Computed values

Na2CuGaF6 (space group C2/m) / PBEsol / calculated bandgap energy 2.40 eV
Al3BN4 (space group P-43m), +1% biaxial strain in the (110) plane / PBEsol / lowest optical-branch frequency at the BZ center (negative for an imaginary mode) 328.3 1/cm / mean electronic dielectric constant ε∞ 4.923 / long-wavelength refractive index n∞ averaged over polarisation directions 2.219
In3AlAs2P2 (space group Fmm2) / PBEsol (remark: without LO-TO splitting) / top zone-centre optical mode 392 1/cm
InAl3N4 (space group Pm), +1% biaxial strain in the (010) plane / DD-RSH-CAM / calculated bandgap energy 3.68 eV